First-principles data

compound & space group & system & theory & remark & result \\
\hline
one Ga atom on free-standing monolayer 1H-MoS2 with a 21.8° tilt boundary of pentagons and heptagons, with Mo-Mo bonds & - & - & r²SCAN+rVV10 & this method missed its lab check & binding energy (at its deepest site, against the free atom, positive if bound) 2.86 eV; energy relative to the free atom (at the transition state for passing through) -2.47 eV; energy relative to bulk Ga (at its deepest site) 0.17 eV; energy relative to bulk Ga (at the transition state for passing through) 0.57 eV; energy relative to an adatom on the pristine sheet (at its deepest site) -1.45 eV; energy relative to an adatom on the pristine sheet (at the transition state for passing through) -1.05 eV \\
amorphous SiO2 with 4.1 F per nm² & - & etch step (*O)SiF3 + COF2(g) → *OCOF + SiF4(g) (COF2 breaking the last Si-O back bond; once the site has reacted with 1 HF), at the Si that starts bonded to F at 1.56, F at 1.57, F at 1.57 and O at 1.61 Å, whose 1.61 Å bond breaks, 1.45 nm² cell & HSE06-D3(BJ)//r²SCAN+rVV10 & one edge is a state of the slab's back; one patch of a glass that a learned potential made; one site of one small amorphous model; the surface is metastable, as it has a lower form & calculated gap of the thin slab with its surface states (before the step) 7.62 eV; highest occupied level of the slab (before the step, relative to vacuum) -9.85 eV; lowest unoccupied level of the slab (before the step, relative to vacuum) -2.23 eV; calculated gap of the thin slab with its surface states (after the step, with any gaseous product gone) 7.57 eV; highest occupied level of the slab (after the step, with any gaseous product gone, relative to vacuum) -9.57 eV; lowest unoccupied level of the slab (after the step, with any gaseous product gone, relative to vacuum) -1.99 eV \\
rutile SnO2 & P42/mnm & interstitial Fe & r2SCAN meta-GGA & - & Bader charge of the Fe atom (defect charge +4) 1.75 e; Bader charge of the Fe atom (defect charge +3) 1.79 e; Bader charge of the Fe atom (defect charge +2) 1.36 e \\
amorphous InGaZnO4 of low density (4.75 g/cm³) & - & Ga atom (neighbours O at 1.84, 1.87 and 1.92 Å; H at 1.60 Å; nearest metal Ga at 3.07 Å; 1.6 Å from the defect) at interstitial H (charge -1; as H on metal; nearest metals Ga at 1.6 Å, Zn at 2.1 Å, Ga at 3.2 Å, Zn at 3.4 Å and In at 3.7 Å) & LAK on r²SCAN geometries & such values missed their lab check; a learned potential made the glass; usually not the lowest form at this charge & quadrupole coupling C_Q of ⁷¹Ga 14.5 MHz; field-gradient asymmetry η 0.75 \\
interstitial-C-containing asymmetric Σ27 GB in bcc Mo, planes (1 $\bar{4}$ 1)/($\bar{1}$1 $\bar{4}$ 5), misorientation angle 35.4° & - & 67 sites prescreened with a machine-learned potential, this one at rank 1 from the most stable, 0.79 solute atoms per square nanometre & RPBE & not checked against measurements; the solute changed the boundary's structure & segregation energy from its most stable site in bulk Mo (negative if bound) -2.27 eV \\
vanadium interstitial in amorphous Ti$_{37}$Al$_{27}$C$_{36}$ & - & largest interstitial voids as initial sites, relaxed, arithmetic mean over sites & r2SCAN meta-GGA & a learned potential made the glass & magnetic moment of V (at rest) 0.7 μB; distance from V to its nearest atom (at rest) 2.04 Å \\
Rh(CH$_3$C(CH$_2$)CH$_3$)(PF$_3$)$_2$(ad) → Rh(PF$_3$)$_2$(ad) + CH$_3$C(CH$_2$)CH$_3$(ad) on RhAl(110) (Al/Rh termination) & - & - & harmonic transition-state theory on RPBE//rev-vdW-DF2 & no saddle was found on the path & log10 of the backward rate constant in s⁻¹ (300 °C, per site at unit coverages) 9.7 \\
otherwise clean Si(001)-2×1 & - & reaction AsH2* → AsH* + H* (decomposition of an adsorbed fragment; the group's H moves to a surface Si atom that is two bonds from its site, and its As atom bonds to a surface Si atom that is two bonds from its site) at the two atoms of one dimer (Si-AsH2 and Si-H), 2.36 nm² cell & r²SCAN+rVV10 & not checked against measurements; a bare dimer is flat rather than buckled in some state; its electronic state is in doubt & reaction energy -0.73 eV \\
TaAs & I41md & free-standing 0.45 nm thick (112) film, 4 atomic layers, unlike faces with the top one Ta-terminated, 300 K, current along [11-1] & PBEsol + non-self-consistent spin-orbit coupling on rescaled r²SCAN geometries & not checked against measurements; very sensitive to the Fermi level & ballistic conductance per width (Fermi level shifted by -0.2 eV) 2.80 G₀/nm; ballistic conductance per width (Fermi level shifted by -0.1 eV) 1.39 G₀/nm; ballistic conductance per width (Fermi level shifted by +0.1 eV) 1.15 G₀/nm; ballistic conductance per width (Fermi level shifted by +0.2 eV) 2.27 G₀/nm \\
system of two uncharged Cd atoms in free space & - & lowest unrestricted SCF solution located & scalar-relativistic r²SCAN & - & net number of unpaired spins (2.6 Å apart) 0.00; net number of unpaired spins (2.8 Å apart) 0.00; net number of unpaired spins (3 Å apart) 0.00 \\
PO* → O* + P* on Co/Si-terminated CoSi(100) & - & - & harmonic transition-state theory on rev-vdW-DF2 & this method missed its lab check on barriers & log10 of the forward rate constant in s⁻¹ (200 °C) 10.5; log10 of the forward rate constant in s⁻¹ (300 °C) 10.9; log10 of the forward rate constant in s⁻¹ (400 °C) 11.2; log10 of the backward rate constant in s⁻¹ (300 °C, per site at unit coverages) 8.9 \\
16-formula-unit anatase TiO$_2$ cell containing 1 Ba_Ti and 2 F_O & - & energetically most favorable arrangement found, stress-free (P$\bar{4}$m2), referred to the ideal anatase cell with a ≤ b & r²SCAN+rVV10 & not checked against measurements & lattice constant a 3.776 Å; lattice constant b 3.776 Å; lattice constant c 10.151 Å; volume per formula unit 36.19 Å³ \\
pair of neutral C and S atoms in vacuum & - & lowest electronic state found, classical scattering, repulsive part of the potential, vs. center-of-mass energy & scalar-relativistic ωB97M-V & not checked against measurements & momentum-transfer cross section (at 100 eV) 1.96 Å²; momentum-transfer cross section (at 300 eV) 1.01 Å²; momentum-transfer cross section (at 1000 eV) 0.407 Å² \\
gas-phase reaction CH3CH(CH3)NCHCHO → CH3C(CH3)NCHCHO + H & - & - & r²SCAN+rVV10//PBE0-D3(BJ) & not checked against measurements & reaction enthalpy at 298 K 289.7 kJ/mol \\
monoclinic HfO$_2$ & P2$_1$/c & H–F defect pair (H$_\text{i}$–F$_\text{O}$), charge -1, spin 1/2, on the O site with 3 Hf at a mean 2.08 Å, about C1 symmetry, nucleus: Hf with 7 O at 2.07 to 2.30 Å, 3.25 Å from the atom with the most spin & PBEsol on HSE06 geometries & this charge is never the stable one & net spin on the atom (in its Voronoi cell) 0.175 electrons \\
Ge(100)-(2×1), with one Cl on each dimer atom & - & etch step (*Ge)2GeCl2 + Cl(g) → (*Ge)GeCl3 + *Ge• (Cl• breaking the Ge-Ge back bond; once the site has reacted with 1 Cl2), 1.28 nm² cell & HSE06-D3(BJ)//r²SCAN+rVV10 & this method missed its lab check on barriers; includes the strain of a crowded layer; semilocal DFT tends to lower or remove radicals' barriers; the path was followed in a higher electronic state & activation barrier (from the adsorbed state) 0.19 eV; reverse barrier 2.13 eV \\
polar o-phase of ZrO$_2$ (Pca2₁) & - & +2% biaxial strain relative to the polar phase's (001) plane, lowest-energy orientation for this phase & r2SCAN meta-GGA & not checked against measurements & energy relative to the polar Pca21 film -11.4 meV per formula unit \\
SiBrI* → SiBr* + I* on C49 TiSi$_2$(021) (Si-terminated, a < c < b setting) & - & - & rev-vdW-DF2 & not checked against measurements & reaction energy (each species adsorbed separately) -0.86 eV \\
SiF(CH3)3 adsorbed on Pt(111) & - & - & optB88-vdW//rev-vdW-DF2 & the same calculation in rev-vdW-DF2 missed its lab check & adsorption energy (negative if bound) -0.59 eV; formation energy (against CH4(g), SiH4(g), HF(g) and H2(g)) -1.36 eV \\
Sc-doped wurtzite AlN with Sc on 41.7% of cation sites & - & film orientation (0001), +1% biaxial strain, Al$_{28}$Sc$_{20}$N$_{48}$ simulation cell, one quasi-random structure & r2SCAN meta-GGA & the same calculation in r2SCAN+rVV10 missed its lab check & optical permittivity perpendicular to c 5.14; optical permittivity along c 5.43 \\
hydrogenated amorphous silicon carbide (SiC:H) with 42% H (modelled as Si40C44H60) & - & reaction Si-C + H2O → Si-OH + H-C of one molecule with one Si-C bond, at one 1.92 Å bond picked for a low transition state, with the attacked Si bonded to 1 H and 3 C, and the leaving C to 4 Si at angles of 82°, 110° and 130° to the bond & r²SCAN+rVV10 & this method missed its lab check on reaction energies; the glass is a bond-switching model & free energy of reaction (each gas at 1 bar, 25 °C) -0.57 eV; free energy of reaction (each gas at 1 bar, 400 °C) 0.05 eV; free energy of reaction (each gas at 1 bar, 900 °C) 0.84 eV \\
La on the Hf sublattice at the 180° domain boundary on (010) in polar orthorhombic HfO$_2$ (Pca2_1, No. 29) & - & with the tetragonal pattern reversed and the polar layers in register, which is locally Pbca, charge -1, defect at (0, 0, 0) of the non-polar parent's cell, one defect per 53 Å² of wall, wall moving with oxygen staying in its cation tetrahedron & LDA on r²SCAN+rVV10 geometries & not checked against measurements; uncorrected for its images' field, which can attract the wall & barrier for the wall to step through the defect (easier direction) 1.742 eV; barrier for the wall to step through the defect (harder direction) 1.838 eV; highest overall climb for the wall to pass the defect (easier direction) 2.183 eV; highest overall climb for the wall to pass the defect (harder direction) 2.250 eV \\
F at an interstitial site in amorphous In-Ga-Zn oxide (In:Ga:Zn = 3:1:1 at. ratio) & - & site where it relaxes to a fluoride ion in the -1 charge state, d(F–In) = 2.15, 2.27, 2.38 Å, E$_F$ = E$_C$, μ_F = ½E(F$_2$) & HSE06 (relaxed in HSE06) & a learned potential made the glass; not checked against measurements; one site in one model; includes a lasting rearrangement of the glass & formation energy (charge -1) -2.64 eV \\
Ga-I & - & axes a < c < b & RPBE + Boltzmann transport with electron-phonon scattering & the same calculation in r2SCAN missed its lab check on Hall coefficients for a constant mean free path; so anisotropic that a polycrystal's value can lie far from the mean & ordinary weak-field Hall coefficient at 295 K (negative if electron-like) (field along a) -12.2 ×10⁻¹⁰ m³/C; ordinary weak-field Hall coefficient at 295 K (negative if electron-like) (field along b) -0.329 ×10⁻¹⁰ m³/C; ordinary weak-field Hall coefficient at 295 K (negative if electron-like) (field along c) -0.680 ×10⁻¹⁰ m³/C; ordinary weak-field Hall coefficient at 295 K (negative if electron-like) (averaged over directions) -4.40 ×10⁻¹⁰ m³/C; phonon-limited Hall mobility at 295 K (from the means over directions) 25 cm²/(V s) \\
gaseous Ge(O)H & - & name: hydridooxogermanium & ωB97X-D3(BJ) & - & Ge-O distance 1.647 Å; Ge-H distance 1.591 Å; H-Ge-O angle 114 degrees \\
the gas-phase dissociative electron attachment e⁻ + RuCpMe → RuMe + Cp⁻ & - & - & ωB97M-V//ωB97X-D3(BJ) & not checked against measurements; unsure, as CCSD(T) disagrees & thermochemical threshold energy at 0 K 2.08 eV \\
Ge_1 on Ru(0001) & - & - & r²SCAN+rVV10 & not checked against measurements & adsorption energy from the free atom (negative if bound) -5.231 eV \\
Si-Si bond oxidation by H$_2$O$_2$ in water (silicon cluster model SiH(SiH$_3$)$_2$-SiH$_3$) & - & reactants plus 3 explicit H2O, etchant conc. 1 M, multistep oxidative route & DLPNO-CCSD(T)/CBS//B3LYP-D4 plus ωB97M-V/SMD solvation & this method missed its lab check; in ωB97M-V/SMD it lies below a neighboring minimum, so is no barrier from that side & Gibbs energy of the first transition state relative to the separated reactants (Si-O forms and 2 H transfers, 25 °C) 117.1 kJ/mol \\
pristine W(110) compared to a-SiO$_2$ with a surface OH density of 4.1 per nm² & - & initial uptake of tetrakis(ethylmethylamido)hafnium after the inhibitor butanal (100 Pa; a full layer wherever it stays), 10 Pa precursor partial pressure & transition-state theory on r²SCAN+rVV10 (no better than guessing on published processes) & this method missed its lab check on sticking probabilities; first steps on ideal surfaces, not a film's selectivity; one patch of a glass that a learned potential made; the slab has a lower form; this approach missed its lab check on selectivity; uptake on SiO2 may be too high; uptake on W(110) may be too high & log10 of the uptake rate on W(110) over that on SiO2 (150 °C) -25.1; log10 of the uptake rate on W(110) over that on SiO2 (250 °C) -22.4; log10 of the uptake rate on W(110) over that on SiO2 (350 °C) -20.6 \\
metal-ferroelectric-metal stack of (001)-oriented P4mm BaTiO$_3$ and Ir(001) electrodes at zero bias & - & 16 cation planes thick, ending in TiO2 below and BaO above, fcc Ir strained to fit the film, abrupt single-domain model, polarized away from the top interface, at the interface that the polarization points away from & r²SCAN+rVV10 & not checked against measurements & areal density of contacts from the film's O to the electrode's Ir 6.4 per nm²; shortest length of contacts from the film's O to the electrode's Ir 2.11 Å; mean length of contacts from the film's O to the electrode's Ir 2.11 Å; areal density of contacts from the film's Ba to the electrode's Ir 31.8 per nm²; shortest length of contacts from the film's Ba to the electrode's Ir 2.82 Å; mean length of contacts from the film's Ba to the electrode's Ir 3.58 Å \\
thermal ALD of Mo$_3$Si on Si-terminated Mo$_3$Si(110) using MoF$_5$ and then Si$_2$H$_6$ & - & doses: 10 Pa for 2 s then 100 Pa for 10 s, with 5 s purges & a mean-field microkinetic model on RPBE//rev-vdW-DF2 (worse than guessing on published processes) & this model missed its lab check; growth from the precursor alone may be false; some by-products' volatility is assumed; saturation is unsure, as dense layers rebuild the surface; self-limited growth, off the film's composition; the amount may depend on the film's assumed reach & net Mo growth per cycle (200 °C) 3.8 atoms/nm²; net Si growth per cycle (200 °C) 7.6 atoms/nm²; net Mo growth per cycle (300 °C) 8.3 atoms/nm²; net Si growth per cycle (300 °C) 17 atoms/nm²; net Mo growth per cycle (400 °C) 8.4 atoms/nm²; net Si growth per cycle (400 °C) 17 atoms/nm² \\
gas-phase dissociative electron attachment e⁻ + GaH(OMe) → GaH + OCH3⁻ & - & - & PBE0-D3(BJ)//ωB97X-D3(BJ) & not checked against measurements & thermochemical threshold energy at 0 K 0.88 eV \\